DFT results

second transition state in the aqueous oxidation of the Si-P bond of Si(OH)3-PH2 (a cluster model of phosphorus-doped silicon) by peracetic acid, 3 further explicit waters, etchant at 1 mol/L, multistep oxidation; at this point: Si-O forms | B3LYP-D4/C-PCM | Si-P distance (bond to the leaving group): 2.288 Å | magnitude of the imaginary frequency: 108 cm-1 | Si-O distance (forming bond): 2.383 Å | angle between the forming bond and the bond to the leaving group: 76 degrees
gas-phase reaction SiH(CH₃)₃ + PH₃ → CH₃Si(CH₃)₂PH₂ + H₂ | ωB97X-D3(BJ) | Si-P distance (new bond in the first product): 2.25 Å | Si-P Mayer bond order (new bond in the first product): 1.04 | Hirshfeld charge on the Si in the first product: 0.33 e | H-H distance (new bond in the second product): 0.76 Å | H-H Mayer bond order (new bond in the second product): 1.00